[DFT (r2SCAN)] monoclinic Hf5C3Si2 [C2/m, #12]: lattice parameter a = 5.683 Å, b = 3.281 Å, unit-cell edge length c = 16.04 Å